First-principles data

PBE predicts that a free-standing 2D crystal of ordered HfPtSe₁.₅S₀.₅Te₂ (remark: doubtful: the cells may differ in a second way, such as a distortion that only some of them made, so their differences needn't come from the stated change) has an alloy formation energy referenced to the corresponding HfPtS₂Te₂ and HfPtSe₂Te₂ sheets of -1.673 meV/atom.
LAK predicts that a neutral Cr-on-Si antisite in Cr3Si in Pm-3n (32-atom cell, Si-rich) (remark: doubtful: it includes the strain energy of another functional's geometry) has an E_form of 2.6 eV.
PBEsol predicts that the (10-10) surface of AlVC2 in P63mc (11.4 Å film) (remark: doubtful) has a work function of 5.2 eV.
In experiments on NiF2 (P42/mnm), the ordered moment is 2 μB (rutile, for Ni). PBE gives rutile NiF₂ a highest spin moment of any atom of 1.631 μB.
r2SCAN gives O substituting for C in Zr2TaC in P63/mmc (25% O) a density of states N(E) averaged over approximately E_F ± 0.4 eV of 0.761 states/eV per atom.
PBEsol gives a free-standing 2D crystal of NbSe₂ (remark: doubtful) a density of states N(E) averaged over approximately E_F ± 0.4 eV of 0.708 states/eV per atom.
r2SCAN predicts that the (112̄0) Ti₄HgPbC₂ surface in P6̄m2, no. 187 (t_film = 4.7 Å) has a work function of 3.5 eV.
PBEsol predicts that a (100) film of Cu3In2AlO6 (about 14 Å thick (on the ordered crystal's own axes)) has a lattice parameter a of 3.131 angstrom, a unit cell dimension b of 6.731 angstrom, a mean NN distance of 1.878 angstrom and a vertical distance between the top and bottom atoms of 13.53 angstrom.
PBE+D3(BJ) predicts that the (112̄0) ordered Mg₀.₂₅Zn₀.₇₅S surface in P3m1, no. 156 (t_film = 9.6 Å) has a CBM depth below vacuum of 3.3 eV.
LDA predicts that a free-standing 2D crystal of InGa₅Te₆ in Cm, no. 8 (layer count 1) (remark: doubtful: it includes the strain energy of another functional's geometry) has a formation energy of -0.3 eV atom⁻¹.
r2SCAN predicts that PbGe2SeTe2 in P3m1 has a lattice parameter a of 4.234 angstrom and a c lattice constant of 11.14 angstrom.
PBE gives CrWMoO₉ in P2/m, no. 10 a density of states N(E) averaged over approximately E_F ± 0.4 eV of 0.243 states/eV per atom.
LDA predicts that ordered BiNbTe₁.₅Se₂.₅ in Pm, no. 6 has a mean atomic volume of 28 Å^3/atom.
rev-vdW-DF2 predicts that YPt2Si2 in P4/nmm (remark: doubtful: it includes the strain energy of another functional's geometry) has a formation energy of -1.1 eV atom⁻¹.
r2SCAN gives the (001) surface of SrSi2 in P4132 (4.9 Å film) a mean NN distance of 2.609 angstrom, a height difference between the highest and lowest nuclei in the film of 3.501 angstrom and a minimum distance between any two atoms of 2.322 angstrom.
PET-OMat-S (machine-learned potential) predicts that the (11-20) surface of hexagonal WO3 in P6/mmm (4.9 Å film) has a surface formation energy of 1.9 J m⁻².
PBEsol predicts that the (001) ordered Sc₀.₅Al₀.₅N surface in I4₁/amd, no. 141 (t_film = 6.3 Å) has a mean NN distance of 2.048 angstrom, a height difference between the highest and lowest nuclei in the film of 4.356 angstrom and a minimum distance between any two atoms of 1.925 angstrom.
PBE predicts that MnWSi2 in Amm2 has a density of states N(E) averaged over approximately E_F ± 0.2 eV of 0.646 states/eV per atom and a ⟨v_F⟩ of 2.576 10⁵ m/s.
PBEsol gives the (010) monoclinic TcO₂ surface (t_film = 9.5 Å) a mean NN distance of 1.915 angstrom, a height difference between the highest and lowest nuclei in the film of 9.286 angstrom and a minimum distance between any two atoms of 1.841 angstrom.
PBE predicts that the (110) In₃Sn₂ surface in C2/m, no. 12 (t_film = 4.6 Å) has a work function of 4.2 eV.
PET-OMat-S (machine-learned potential) predicts that the (112̄0) Ru₂RhCo₂ surface in R3m, no. 160 (t_film = 5.2 Å) has a surface formation energy of 2.5 J m⁻².
LDA gives InAl2P2As in P3m1 a theoretical maximum gap around the Fermi energy of 1.326 eV and a theoretical ε(lowest unoccupied) − ε(highest occupied) of 1.326 eV.
HSE06 predicts that a (100) film of ZrTiSi2 (about 8 Å thick (on the ordered crystal's own axes), with Ta for the outermost Ti) (remark: doubtful: this k-mesh is coarse for a metal) has a work function of 3.8 eV.
PBEsol predicts that the (100) surface of Mg6SiSnGe in Imm2 (4.6 Å film) has a theoretical band gap of 0.5 eV.